DFT (r2SCAN) run on orthorhombic Ca₂Au₃Sb (space group Pmm2) finished: volume per atom = 23 Å³/atom
r²SCAN+rVV10, from the Fermi surface run on Cs2Pd3Si3 (space group C2) finished: mean free-carrier plasma frequency ω_pl = 1.17 eV